Calculated properties

sodium tetraselenophosphate (Na3PSe4) (#217), in the Na3SbSe4 lattice | PET-OMat-S (machine-learned potential) (remark: without LO-TO splitting) | maximum zone-center phonon frequency (no LO-TO splitting) 390 1/cm
L12 AuAg3 (#221) | PBE (remark: without LO-TO splitting) | maximum zone-center phonon frequency (no LO-TO splitting) 154 1/cm
MgCdZnO3 (#156) | PBEsol (remark: without LO-TO splitting) | maximum zone-center phonon frequency (no LO-TO splitting) 608 1/cm
Hf3Si3N8 (#146) | PBEsol (remark: without LO-TO splitting) | maximum zone-center phonon frequency (no LO-TO splitting) 898 1/cm
Cu2ScAlO4 (#164), in the Cu2GaAlO4 lattice | PBEsol (remark: without LO-TO splitting) | maximum zone-center phonon frequency (no LO-TO splitting) 815 1/cm
titanium aluminide (TiAl) (#187) | EAM (force field) (remark: without LO-TO splitting) | maximum zone-center phonon frequency (no LO-TO splitting) 413 1/cm
LiCuZrS3 (Cmcm) | PET-OMat-S (machine-learned potential) (remark: without LO-TO splitting) | maximum zone-center phonon frequency (no LO-TO splitting) 336 1/cm
InGaAs2 (R3m), on the lattice of InGaSb2 | PBE (remark: without LO-TO splitting) | maximum zone-center phonon frequency (no LO-TO splitting) 175 1/cm
1T-platinum diselenide (#164) | r²SCAN+rVV10 (remark: doubtful: it relaxed to a cell whose proportions differ from the given one's by over 8%; without LO-TO splitting) | maximum zone-center phonon frequency (no LO-TO splitting) 227 1/cm
SbGaNAs (#25) | PBE (remark: without LO-TO splitting) | maximum zone-center phonon frequency (no LO-TO splitting) 404 1/cm
Sc5InN6 (#10), +2% axial strain in the [010] direction | r2SCAN (remark: without LO-TO splitting) | maximum zone-center phonon frequency (no LO-TO splitting) 644 1/cm
MnFeCo3Pd3 (#99) | PET-OMat-S (machine-learned potential) (remark: without LO-TO splitting) | maximum zone-center phonon frequency (no LO-TO splitting) 241 1/cm
WMo2 (#164), +0.5% isotropic strain within the (0001) plane | EAM (force field) (remark: without LO-TO splitting) | maximum zone-center phonon frequency (no LO-TO splitting) 251 1/cm
TiYAl2O6 (#121) | PBEsol (remark: without LO-TO splitting) | maximum zone-center phonon frequency (no LO-TO splitting) 807 1/cm
AlB3N3P (#44) | rev-vdW-DF2 (remark: without LO-TO splitting) | maximum zone-center phonon frequency (no LO-TO splitting) 1240 1/cm
ZnSiPAs (#156) | PET-OMAD-S (machine-learned potential) (remark: without LO-TO splitting) | maximum zone-center phonon frequency (no LO-TO splitting) 510 1/cm
ordered Ge0.5Si0.5Sb (#160) | LDA (remark: without LO-TO splitting) | maximum zone-center phonon frequency (no LO-TO splitting) 391 1/cm
BeTeO4 (#82), +5.4% shear, axes [100] and [001] | PBEsol (remark: without LO-TO splitting) | maximum zone-center phonon frequency (no LO-TO splitting) 812 1/cm
CdZn2SSe2 (#156), under 0.5 GPa | PBEsol (remark: without LO-TO splitting) | maximum zone-center phonon frequency (no LO-TO splitting) 313 1/cm
RuCoPt2Si8 (P2/m) | PET-OMat-S (machine-learned potential) (remark: without LO-TO splitting) | maximum zone-center phonon frequency (no LO-TO splitting) 383 1/cm
ScCu2 (#191), under 3 GPa | PBEsol (remark: without LO-TO splitting) | maximum zone-center phonon frequency (no LO-TO splitting) 241 1/cm
La2BiSb3 (#39) | PET-MAD-S 1.6 (machine-learned potential) (remark: without LO-TO splitting) | maximum zone-center phonon frequency (no LO-TO splitting) 139 1/cm
lutetium tantalate (LuTaO4) (#115) | PBE (remark: without LO-TO splitting) | maximum zone-center phonon frequency (no LO-TO splitting) 648 1/cm
CsCl-type ruthenium aluminide | LDA (remark: without LO-TO splitting) | maximum zone-center phonon frequency (no LO-TO splitting) 326 1/cm